Simulation summary

the gas-phase addition Ta((CH3)3CN)(N(CH3)2)3 + BH3 → TaH(BH2NC(CH3)3)(N(CH3)2)3 was studied in transition-state theory with Eckart tunneling on r2SCAN-D4//ωB97X-D3(BJ) (remark: not checked against measurements; in ωB97M-V at 300 °C it's limited by collisions, so only an upper bound; part of the path wasn't followed, so the barrier may be higher; overstated, as the saddle lies below the reactants; may be far slower at low pressure; the pair may be trapped as a complex), where its log10 of the rate constant in cm³ molecule⁻¹ s⁻¹ (100 °C, high-pressure limit) equals -9.2, its log10 of the rate constant in cm³ molecule⁻¹ s⁻¹ (200 °C, high-pressure limit) equals -9.2, its log10 of the rate constant in cm³ molecule⁻¹ s⁻¹ (300 °C, high-pressure limit) equals -9.1 and its log10 of the rate constant in cm³ molecule⁻¹ s⁻¹ (400 °C, high-pressure limit) equals -9.1. a two-atom system of uncharged Sr and La in free space (lowest electronic state found, head-on collision, by centre-of-mass energy) was studied in scalar-relativistic MP2 (remark: not checked against measurements), where its distance of closest approach (at 10 eV) equals 1.933 Å, its distance of closest approach (at 30 eV) equals 1.617 Å, its distance of closest approach (at 100 eV) equals 1.274 Å, its distance of closest approach (at 300 eV) equals 0.974 Å and its distance of closest approach (at 1000 eV) equals 0.704 Å. a shorted capacitor of tetragonal (P4mm) BaTiO3 (001) between Ir(001) electrodes (17 cation planes thick, ending in TiO2, fcc Ir strained to fit the film, abrupt single-domain model, planes counted from the interface that the polarization points away from) was studied in r2SCAN+rVV10 (remark: not checked against measurements), where its mean cation Bader charge in cation plane 13 equals 2.30 e, its mean cation Bader charge in cation plane 14 equals 1.56 e, its mean cation Bader charge in cation plane 15 equals 2.28 e, its mean cation Bader charge in cation plane 16 equals 1.57 e and its mean cation Bader charge in cation plane 17 equals 2.05 e. the gas-phase reaction Zr(MeCp)2Me(OMe) + NH3 → Zr(MeCp)2(NH2)(OMe) + CH4 was studied in transition-state theory on r2SCAN-D4//PBE0-D3(BJ) (remark: not checked against measurements; the barrier from the reactants' complex may be much higher), where its log10 of the rate per molecule in s⁻¹ under 100 Pa of the co-reactant (200 °C) equals -6.8, its log10 of the rate per molecule in s⁻¹ under 100 Pa of the co-reactant (300 °C) equals -5.2 and its log10 of the rate per molecule in s⁻¹ under 100 Pa of the co-reactant (400 °C) equals -4.1. the gas-phase reaction Al(C2H5)2(CH3) → Al(C2H5)2 + CH3 was studied in CCSD(T)//PBE0-D3(BJ) (remark: not checked against measurements), where its reaction enthalpy at 298 K equals 343.1 kJ/mol. Arsenic-site iodine in zinc-blende gallium arsenide [F4̄3m] (charge +2) was studied in DFT (PBEsol), where its distance from I to Ga (the 4 nearest Ga) equals 2.84 Å and its stretching force constant between I and Ga (the 4 nearest Ga) equals 1.4 eV/Å². Within ωB97M-V//ωB97X-D3(BJ), gaseous IrO2Br⁺ (cation of: bromodioxoiridium) is found to have a ground-state spin multiplicity of 2. An In atom (bonded to 5 O at 2.02 to 2.38 Å) in amorphous InGaZnO4 of low density (5.24 g/cm³) (defect-free, quenched sample 3) was studied in HSE06 on r2SCAN geometries (remark: such values missed their lab check, which had only other elements; a learned potential made the glass), where its quadrupole coupling C_Q of ¹¹⁵In equals -392 MHz. the reaction SiHF* → SiH* + F* on Si-terminated IrSi(011) (axes b < a < c) was studied in r2SCAN+rVV10//rev-vdW-DF2 (remark: not checked against measurements), where its reaction energy (each species adsorbed separately) equals 0.02 eV. The initial uptake of MoO2Cl2 after the inhibitor benzotriazole (100 Pa; a full layer wherever it stays) on bare Mo(110) versus amorphous SiO2 with 4.1 OH per nm² (precursor at 10 Pa) was studied in transition-state theory on r2SCAN+rVV10 (no better than guessing on published processes) (remark: this method missed its lab check on sticking probabilities; first steps on ideal surfaces, not a film's selectivity; one patch of a glass that a learned potential made; the slab has a lower form; this approach missed its lab check on selectivity; uptake on Mo(110) may be too high; uptake on SiO2 may be too low), where its log10 of the uptake rate on Mo(110) over that on SiO2 (250 °C) equals 6.4 and its log10 of the uptake rate on Mo(110) over that on SiO2 (400 °C) equals 5.9. Within PBE0-D3(BJ)//ωB97X-D3(BJ), gaseous FeF2(CO)3⁺ (sextet, cation of: tricarbonyldifluoroiron) (remark: a ground state's spin is unsure) is found to have an electronic energy of the quartet relative to the sextet of -0.04 eV. Within r2SCAN-D4/SMD//B3LYP-D4, the cleavage of the Si–O bond by aqueous HF₂⁻ in the Si(OH)₃-OSiF₃ cluster model of SiO₂ (3 further explicit waters, etchant at 1 mol/L, associative path) (remark: this method missed its lab check; the change with temperature is unreliable) is found to have a log10 of the Eyring rate per bond in s⁻¹ (80 °C, 1 mol/L of etchant) of 8.2. Within ωB97M-V//ωB97X-D3(BJ), the gas-phase dissociation GaMe2(SiMe3)⁻ → GaMe(SiMe3)⁻ + CH3 (remark: not checked against measurements) is found to have a dissociation energy at 0 K of 2.18 eV. Within PBEsol on r2SCAN geometries, vacancy-mediated ruthenium diffusion in TaC (tantalum carbide) [Fm3̄m] (on Ta's site, paired with a vacancy of Ta) (remark: the same calculation in r2SCAN missed its lab check) is found to have an activation energy of diffusion at a fixed vacancy concentration of 4.72 eV. Zr-substituted anatase TiO₂ (1 Zr on Ti sites per 8 formula units) ((101) film at +2% biaxial strain, space group P1) was studied in DD-PBE0 on r2SCAN+rVV10 geometries (remark: not checked against measurements), where its calculated band gap equals 3.63 eV. Within ωB97X-D3(BJ), the transition state of the gas-phase reaction HfCl4 + cyclo[OSiH2OSiH2OSiH2OSiH2] → Hf(OSiH2OSiH2OSiH2OSiH2Cl)Cl3 (singlet path; second reactant: a molecular model of a siloxane ring of four Si; surface modeled: silica) (remark: another of the model's groups binds in the highest saddle, which may lie too low) is found to have a Hf-Cl distance (breaking bond) of 2.67 Å, a Hf-Cl Mayer bond order (breaking bond) of 0.41, a Si-O distance (breaking bond) of 1.88 Å, a Si-O Mayer bond order (breaking bond) of 0.66, a Hf-O distance (forming bond) of 2.13 Å and a Hf-O Mayer bond order (forming bond) of 0.51. the gas-phase reaction VI4 + H2O → VI3(OH) + HI was studied in ωB97M-V//PBE0-D3(BJ) in PySCF (remark: not checked against measurements), where its reaction enthalpy at 298 K equals 0.8 kJ/mol. Within r2SCAN meta-GGA, Al at the Σ5 [001] symmetric tilt grain boundary with (210) boundary plane in fcc Rh (1.24 solute atoms per nm²) (remark: this method missed its lab check) is found to have a segregation energy from its most stable site in bulk Rh (negative if bound) (most stable site) of -0.28 eV. Al/Sc-terminated Al₃Sc(111) with adsorbed cyclo-C(CH₃)CH₂CH₂CH₂CH was studied in optB88-vdW//rev-vdW-DF2 (remark: the same calculation in rev-vdW-DF2 missed its lab check on binding energies), where its harmonic free energy of adsorption at 10 Pa (200 °C) equals 0.52 eV, its harmonic free energy of adsorption at 10 Pa (300 °C) equals 0.77 eV and its harmonic free energy of adsorption at 10 Pa (400 °C) equals 1.01 eV. The reaction O-H* + Ru(EtCp)2 → O-Ru(EtCp)* + EtCpH (Ru(EtCp)2 = bis(ethylcyclopentadienyl)ruthenium) at a full inhibitor layer of 2,2,6,6-tetramethyl-3,5-heptanedione (enol) (bound by Hthd + OH* → C11H19O2* + H2O; 1.4 per nm²) on a-SiO₂ slab with 4.1 surface OH per nm² (1.45 nm² cell) was studied in r2SCAN+rVV10 (remark: one patch of a glass that a learned potential made; the reference layer relaxed to a lower form; the slab has a lower form), where its reacting H-C distance at the transition state equals 1.17 Å, its reacting Ru-O distance at the transition state equals 2.82 Å, its reacting O-H distance at the transition state equals 1.63 Å, its reacting Ru-C distance at the transition state (shortest of 5) equals 2.17 Å and its reacting Ru-C distance at the transition state (longest of 5) equals 2.40 Å. the gas-phase conversion of WCl₆ to WCl₅I via protonolysis by HI with release of HCl was studied in ωB97X-D3(BJ), where its W-Cl distance (reacting bond in the first reactant) equals 2.27 Å, its W-Cl Mayer bond order (reacting bond in the first reactant) equals 1.17, its Hirshfeld charge on the W in the first reactant equals 0.57 e, its H-I distance (reacting bond in the second reactant) equals 1.61 Å and its H-I Mayer bond order (reacting bond in the second reactant) equals 0.99. Within ωB97M-V/SMD//B3LYP-D4, the first transition state in the aqueous cleavage of the B-O bond of B(OH)2-OSi(OH)3 (a cluster model of borosilicate glass) by HF with H3O⁺ (3 further explicit waters, etchant at 1 mol/L, its parts already together, associative path; at this point: B-F forms and H transfer) is found to have a B-O Wiberg bond order (bond to the leaving group) of 0.88, an intrinsic atomic orbital charge on the central B of 0.95 e, an intrinsic atomic orbital charge on the leaving O of -0.88 e and a B-F Wiberg bond order (forming bond) of 0.27. Within ωB97M-V without VV10//ωB97X-D3(BJ), gaseous RhF (name: rhodium monofluoride) is found to have a dipole moment of 5.05 D. Within transition-state theory on rev-vdW-DF2//r2SCAN+rVV10, the reaction [C4H9O3P]H* + HfCl4 → [C4H9O3P]HfCl3* + HCl at a full inhibitor layer of butylphosphonic acid (bound by BuPO3H2 + OH* → PC4H10O3* + H2O; 5.6 per nm²), less one molecule per cell, on Cu2O(100) with 5.6 bridging OH per nm² (a model of copper's native oxide) (1.43 nm² cell, gas at 10 Pa) (remark: not checked against measurements; from a constrained structure, not a true saddle; the reference layer relaxed to a lower form; with estimated vibrations) is found to have a log10 of the rate constant of the reaction from the adsorbed state in s⁻¹ (250 °C) of -2.8.